Ni5Cu6 in C2/m / r²SCAN / ρ: 9.31 g/cc / E_hull (compound itself excluded from the hull): 50 meV atom⁻¹ / E_coh: 4.19 eV atom⁻¹ / Fermi-level density of states: 0.82 per eV per atom
Mg5In in R32 / r²SCAN / modulus of rigidity: 18 GPa / elastic modulus (E): 47 GPa
Mg4NiRh3 in R-3m, (01-12) surface, no spin / r²SCAN / surface formation energy: 1.9 J m-2
PbTiTeO6 in P-31c, Va_O^0 / r²SCAN / vacancy-induced change in total magnetic moment: 0.00 μB
Cs2Pd2Ag in R-3m / r²SCAN+rVV10 (remark: the magnetic order is undecided) / net magnetic moment μ: 0.1 Bohr magnetons per atom
RaSr3Ca4Co4(PO4)8 in P1 / r²SCAN+U / atomic volume: 13 Å^3/atom
ReHg8As7P8 in P1 / HSE / calculated direct gap Eg^dir: 0.14 eV
Sc3GaO6 in Ia-3 / r²SCAN / ρ: 4.37 g/cc / E_hull (compound itself excluded from the hull): 43 meV atom⁻¹ / E_coh: 6.55 eV atom⁻¹
Lu3SbO7 in Cmcm / r²SCAN+rVV10 / modulus of rigidity: 104 GPa / elastic modulus (E): 263 GPa
TaMoN (001) surface in P4/nmm / the study of adsorption in HSE06 (starting from r²SCAN's structures) / O adsorption energy (HSE06): -0.073 eV
AgGaV2O7 in P-1 / r²SCAN+U / ρ: 4.69 g/cc / E_hull (compound itself excluded from the hull): -3 meV atom⁻¹
CsK2Sb2Br9 in P-3m1 / HSE / calculated direct gap Eg^dir: 2.29 eV
Ca2MnF6 in I4/mmm / r²SCAN+U+rVV10 / site magnetic moment (max.): 4.43 μB / μ0M: 0.00 T / ferromagnetic stabilization energy relative to the lowest competing magnetic order: -5 meV per magnetic atom
Nd4N2S3 in C2/m / HSE (remark: 4f levels left out) / calculated VBM–CBM gap: 2.1 eV
K2CoO2 in P21/c / r²SCAN / bulk modulus B0: 36 GPa
Li2BaTe2 in I4/mmm / DD-RSH-CAM with spin-orbit coupling / calculated VBM–CBM gap: 2.3 eV
Ni2Zn11 in I-43m / GGA-PBEsol / formation energy from the elements: -0.2 eV atom⁻¹
B2 NiAl in Pm-3m / GGA-PBEsol / calculated VBM–CBM gap: 0.0 eV [experiment: band gap = 0 eV (CsCl structure, metallic, no gap)]
inverse spinel nickel gallate in Imma / r²SCAN+U+rVV10 / modulus of rigidity: 93 GPa / elastic modulus (E): 245 GPa
CdVO3 in Pnma / r²SCAN / formation energy from the elements: -2.1 eV atom⁻¹
scandium(III) sulfide in Fddd / the Wannier-Mott model (on r²SCAN's masses and permittivity) (remark: by the Wannier-Mott model) / calculated exciton binding energy included in the optical gap: 0.06 eV
Zr3ZnGa3 in Cmcm / r²SCAN / bulk modulus B0: 120 GPa
Hf7SiO16 in P1 / r²SCAN / high-frequency dielectric constant: 4.41 / wavenumber of the lowest optical phonon at the Γ point: 63 1/cm / maximum phonon frequency ω_max at Γ (with NAC): 827 1/cm
La24MgTi7O48 in Cm / HSE (remark: the magnetic order is undecided) / net magnetic moment μ: 0.1 Bohr magnetons per atom
Ba3AgCr4(PO4)8 in P1 / r²SCAN+U / calculated VBM–CBM gap: 0.0 eV
TiCu3Zn (001) surface in Cmcm / r²SCAN (remark: on (001), with the saddle 0.28 eV below the gas) / H2 dissociation barrier starting from the gas-phase molecule at the r2SCAN level: 0 eV
IrAsSe in P213 / DD-r²SCANH with spin-orbit coupling / calculated VBM–CBM gap: 1.9 eV
Ce2NiGa10 in I4/mmm / r²SCAN / ρ: 7.10 g/cc / E_hull (compound itself excluded from the hull): -12 meV atom⁻¹ / E_coh: 3.66 eV atom⁻¹ / Fermi-level density of states: 0.23 per eV per atom
Ca2ZrO4 in Pbam, Cl_i / r²SCAN, against HSE06's band edges / donor level below the CBM: 3.89 eV / acceptor level above the VBM: 1.57 eV / deepest defect level measured from the nearest band edge: 1.57 eV
Eu7Er8YTe16 in R-3m / r²SCAN+rVV10 (remark: 4f moments left out; the magnetic order is undecided) / site magnetic moment (max.): 6.90 μB / μ0M: 0.09 T / abs((N_↑ − N_↓)/(N_↑ + N_↓)) at EF: 1 % / ferromagnetic stabilization energy relative to the lowest competing magnetic order: -1 meV per magnetic atom
ScAlCO in R-3m / G0W0 from r²SCAN / calculated G0W0 band gap: 1.54 eV
Ag3BiTe4 in P-1 / r²SCAN+rVV10 / atomic volume: 27 Å^3/atom